Computed values

| compound | system | method | remark | coverage-induced shift of the transition-state energy from its clean-surface value, both relative to the gas phase [eV] |
|---|---|---|---|---|
| reaction NiCp(NO)* → Ni(Cp)* + NO* on Si-terminated NiSi2(111) precovered with 7.8 H per nm² | supercell area of 1.15 nm² | RPBE//rev-vdW-DF2 | the layer rearranges into a higher form than its reference, and a lower one may exist; it binds differently on the clean surface | 1.36 |